Simulation summary

DFT (r2SCAN) run on YAG (yttrium aluminum garnet) finished: energy release (−ΔE) for reaction with water ice = 0.09 eV per molecule, first-step mass uptake from ice = 21.2 %